Simulation summary

With r2SCAN+rVV10, we obtain for KPbMgCl6 (space group P-31c) a m_e* of 20.00 m_0.